- AlZnAsSe in R3m: DD-RSH-CAM with spin-orbit coupling calculated band gap E_g 2.73 eV
- NiMgGe₂O₆ in R3, double counting: following, bands: r2scan, kelvin: 600: r²SCAN+DMFT at 600 K, paramagnetic paramagnetic bandgap E_g calculated with DMFT 5.2 eV, largest long-lived local moment of the paramagnet along a single axis from dynamical mean-field theory 1.89 μB, maximum instantaneous local moment along a single axis (DMFT) 1.92 μB